wurtzite gallium nitride [#186], Zn_{Ga}-Cd_{Ga} complex, charge -1, spin 1/2, about C1 symmetry, nucleus: Ga with 4 N at 1.92 to 1.95 Å, 3.54 Å from the atom with the most spin | r2SCAN on HSE06 geometries | quadrupole coupling eQVzz/h of ⁶⁹Ga: -6.82 MHz | net spin on the atom (in its Voronoi cell): -0.002 electrons
beta-gallium oxide [#12], Li_{Ga}, charge -1, spin 1/2, on the Ga site with 4 O at a mean 1.84 Å, about Cs symmetry, nucleus: Ga with 4 O at 1.78 to 1.88 Å, 3.48 Å from the atom with the most spin, mean of 2 alike | PBEsol on HSE06 geometries (remark: the sign means little, as η is near 1) | quadrupole coupling eQVzz/h of ⁶⁹Ga: 21.6 MHz